{"formula": "AlPt12Fe3", "sg": "P4/mmm, tetragonal", "case": "+2.25% biaxial strain in the (001) plane, other dimensions held", "xc": "HISS", "D(E) averaged from about 0.4 eV below to about 0.4 eV above EF [states/eV per atom]": 0.301, "spin polarization near EF [%]": -20.07, "maximum site-projected spin moment [μ_B]": 4.043}
{"formula": "α-ZrSi", "sg": "Pnma, orthorhombic", "xc": "HSE06", "D(E) averaged from about 0.4 eV below to about 0.4 eV above EF [states/eV per atom]": 0.221}
{"formula": "VMo3S8", "sg": "P-6m2, hexagonal", "xc": "MS-B86bl", "D(E) averaged from about 0.4 eV below to about 0.4 eV above EF [states/eV per atom]": 0.101, "spin polarization near EF [%]": -46.47, "maximum site-projected spin moment [μ_B]": 0.965}
{"formula": "SnNi5", "sg": "R32, rhombohedral", "case": "spins ferromagnetic", "xc": "AM05", "D(E) averaged from about 0.4 eV below to about 0.4 eV above EF [states/eV per atom]": 1.523, "maximum site-projected spin moment [μ_B]": 0.004}
{"formula": "ZrMn2Zn3", "sg": "P4/mmm", "case": "-3% biaxial strain in the (001) plane", "xc": "LDA", "D(E) averaged from about 0.4 eV below to about 0.4 eV above EF [states/eV per atom]": 0.731, "maximum site-projected spin moment [μ_B]": 3.143}
{"formula": "Au5Fe2Si", "sg": "Pbam, orthorhombic", "xc": "PBEsol", "remark": "not the ground state", "D(E) averaged from about 0.4 eV below to about 0.4 eV above EF [states/eV per atom]": 0.892, "spin polarization near EF [%]": -65.07, "Voigt–Reuss–Hill shear modulus [GPa]": 20.29, "Hill-averaged Young's modulus [GPa]": 58.40, "maximum site-projected spin moment [μ_B]": 2.924, "Poisson's ratio from the Hill-averaged bulk and shear moduli": 0.439}
{"formula": "TaSc6O12", "sg": "R-3, rhombohedral", "xc": "SG4", "D(E) averaged from about 0.4 eV below to about 0.4 eV above EF [states/eV per atom]": 0.583}
{"formula": "Cr5B3", "sg": "I4/mcm, tetragonal", "case": "-0.75% biaxial strain in the (001) plane", "xc": "LDA", "D(E) averaged from about 0.4 eV below to about 0.4 eV above EF [states/eV per atom]": 0.809}
{"formula": "Sn5SiGe6", "sg": "P3m1, trigonal", "xc": "PBEsol", "D(E) averaged from about 0.4 eV below to about 0.4 eV above EF [states/eV per atom]": 0.093}
{"formula": "Zr5Hf2C3N4", "sg": "R3m, rhombohedral", "xc": "PBEsol", "D(E) averaged from about 0.4 eV below to about 0.4 eV above EF [states/eV per atom]": 0.244}
{"formula": "Cr2B", "sg": "Fddd", "case": "+2.4% biaxial strain in the (001) plane", "xc": "SOGGA", "D(E) averaged from about 0.4 eV below to about 0.4 eV above EF [states/eV per atom]": 0.851}
{"formula": "GaCd3In4Zr8", "sg": "I4/mmm, tetragonal", "xc": "rMS-RPBEl", "D(E) averaged from about 0.4 eV below to about 0.4 eV above EF [states/eV per atom]": 0.723}
{"formula": "AgTe2O5", "sg": "C2/c, monoclinic", "case": "+1.6% biaxial strain in the (001) plane", "xc": "r²SCAN+D3(BJ)", "D(E) averaged from about 0.4 eV below to about 0.4 eV above EF [states/eV per atom]": 0.251, "E(ε) − E(0) [meV/atom]": 2.149, "mean in-plane stress σ∥ (positive = tensile) [GPa]": 1.542}
{"formula": "CoMnV6", "sg": "Cmmm, orthorhombic", "case": "+1.5% biaxial strain in the (010) plane", "xc": "HISS", "remark": "doubtful: the run may have ended in a false, metastable or unconverged electronic or spin state", "D(E) averaged from about 0.4 eV below to about 0.4 eV above EF [states/eV per atom]": 0.690}
{"formula": "PbSn5Se8", "sg": "C2/m, monoclinic", "xc": "r²SCAN+rVV10", "D(E) averaged from about 0.4 eV below to about 0.4 eV above EF [states/eV per atom]": 0.444}
{"formula": "CoSe", "sg": "Fm-3m", "xc": "LDA", "D(E) averaged from about 0.4 eV below to about 0.4 eV above EF [states/eV per atom]": 1.433, "maximum zone-centre vibrational frequency of the computational cell [cm^-1]": 201.6}
{"formula": "InAl3Ru2Ag", "sg": "Amm2, orthorhombic", "case": "+1.2% biaxial strain in the (001) plane", "xc": "r²SCAN+SOC", "D(E) averaged from about 0.4 eV below to about 0.4 eV above EF [states/eV per atom]": 0.376}
{"formula": "Au2Ba4O", "sg": "P21/m, monoclinic", "xc": "MS-B86bl", "D(E) averaged from about 0.4 eV below to about 0.4 eV above EF [states/eV per atom]": 0.666}
{"formula": "Rh2UGe2", "sg": "I4/mmm, tetragonal", "case": "+2.4% uniaxial strain along [100]", "xc": "PBEsol+SOC", "D(E) averaged from about 0.4 eV below to about 0.4 eV above EF [states/eV per atom]": 1.400, "maximum site-projected spin moment [μ_B]": 1.600, "maximum absolute local orbital moment [μ_B]": 2.674}
{"formula": "Mg6ZnAl", "sg": "Cmmm", "case": "P4/mmm order", "xc": "PBEsol", "D(E) averaged from about 0.4 eV below to about 0.4 eV above EF [states/eV per atom]": 0.394}
{"formula": "Sb2AsTe", "sg": "P2/m, monoclinic", "case": "P2/m order with 67% unlike pairs", "xc": "PBEsol", "D(E) averaged from about 0.4 eV below to about 0.4 eV above EF [states/eV per atom]": 0.560, "configurational energy (R-3m ordering taken as zero) [meV/atom]": 58.64}
{"formula": "Ga5CrY", "sg": "P4/mmm, tetragonal", "case": "spins alternating (001) planes", "xc": "PBEsol", "D(E) averaged from about 0.4 eV below to about 0.4 eV above EF [states/eV per atom]": 0.438, "maximum site-projected spin moment [μ_B]": 2.187, "energy relative to the FM-initialized state [meV per Cr atom]": -1.72}
{"formula": "Hf3Zr2TiAg6", "sg": "Cmm2", "xc": "HSE06", "D(E) averaged from about 0.4 eV below to about 0.4 eV above EF [states/eV per atom]": 0.441}
{"formula": "C4H10Br2AuN10", "sg": "P-1, triclinic", "xc": "r²SCAN+D3(BJ)", "D(E) averaged from about 0.4 eV below to about 0.4 eV above EF [states/eV per atom]": 0.104}